{"formula": "Ruddlesden-Popper Rb₃Cd₂Cl₇", "case": "hole transport", "xc": "HSE06+SOC", "S (900 K, doping 1e+18 cm⁻³) [μV/K]": 778, "S (900 K, doping 1e+19 cm⁻³) [μV/K]": 579, "S (900 K, doping 1e+20 cm⁻³) [μV/K]": 380, "S (900 K, doping 1e+21 cm⁻³) [μV/K]": 176}